AgInSe2 (R-3m): theory against experiment

Lattice constant c
- expt.: 19.884 Å (α-NaFeO2 type, 300 K, metastable high-pressure phase at 1 bar)
- calculated, DFT (PBEsol): 19.33 Å
- calculated, r2SCAN meta-GGA: 19.89 Å

Lattice constant a
- expt.: 3.947 Å (α-NaFeO2 type, 300 K, high-pressure phase, metastable at 1 bar)
- calculated, DFT (PBEsol): 3.94 Å
- calculated, r2SCAN meta-GGA: 3.965 Å